Simulation summary

GaRuMg (I4mm, No. 107), (110) surface plane, 9.0 Å slab by DFT (r2SCAN) → work function 4.23 eV